Calculations on hexagonal ordered Hf0.5Ti0.5Pt3 in #194 with r²SCAN yield a formation energy of -1.03 eV/atom.

With r2SCAN+rVV10, we obtain for AgSi2P3 in Cc a formation energy of -0.14 eV/atom.

With r²SCAN, we obtain for monoclinic GaNaCs2OS2 in #14 a formation energy of -1.48 eV/atom.

Calculations on antifluorite Li2Te with r²SCAN yield a formation energy of -1.20 eV/atom. In the lab, it shows a formation enthalpy of -85 kcal/mol, or -1.23 eV/atom (298 K).

With r2SCAN+U+rVV10, we obtain for tetragonal vanadium molybdenum oxide (VMoO5) in #85 a formation energy of -2.13 eV/atom.

With r2SCAN+rVV10, we obtain for HfBeAs in P-6m2 a formation energy of -0.43 eV/atom.

Calculations on triclinic Ba(IO3)2·H2O in #2 with r2SCAN+rVV10 yield a formation energy of -1.17 eV/atom. Experiment gives Ba(IO3)2(H2O) (monoclinic, C2/c) a formation enthalpy of -1337 kJ/mol (298 K).

With r²SCAN, we obtain for rhombohedral barium iron nickel phosphide (BaFe3NiP12) in #148 a formation energy of -0.50 eV/atom.